{"formula": "BaGa2", "sg": "P4/nmm", "case": "Sn substituting for Ga (site 2 of 2), 1 in 16", "xc": "PET-OMAD-S (machine-learned potential)", "substitutional energy [eV]": -0.26}
{"formula": "Cd3SeTe2", "sg": "P3m1", "case": "P substituting for Se (site 2 of 2), 1 in 6", "xc": "DFT-LDA", "substitutional energy [eV]": 1.81}
{"formula": "trigonal Mo2SSeTe2", "sg": "No. 156", "case": "antimony incorporated on the molybdenum sublattice (next to 6 Te), 1 out of 8", "xc": "MACE-MPA-0 (machine-learned potential)", "remark": "doubtful: it includes the strain energy of another functional's geometry", "substitutional energy [eV]": 2.78}
{"formula": "GeSSe", "sg": "P3m1", "case": "P substituting for Se, 1 in 9", "xc": "PBE+D3", "remark": "doubtful: it includes the strain energy of another functional's geometry", "substitutional energy [eV]": 1.29}
{"formula": "W2SSe3", "sg": "P3m1", "case": "Te substituting for S, 1 in 4", "xc": "PET-OMat-S+D3(BJ) (machine-learned potential)", "substitutional energy [eV]": 1.31}
{"formula": "Hf2TaWC3", "sg": "R3m", "case": "Zr substituting for Ta, 1 in 4", "xc": "r²SCAN", "remark": "doubtful: it includes the strain energy of another functional's geometry", "substitutional energy [eV]": -0.39}
{"formula": "monoclinic GeSiN2O", "sg": "No. 8", "case": "gallium incorporated on the silicon sublattice, 1 out of 6", "xc": "GGA-PBE", "substitutional energy [eV]": 3.99}
{"formula": "half-Heusler MnAuSb", "case": "iron incorporated on the manganese sublattice, 1 out of 8", "xc": "PET-OMat-S (machine-learned potential)", "remark": "not the ground state", "substitutional energy [eV]": 0.99}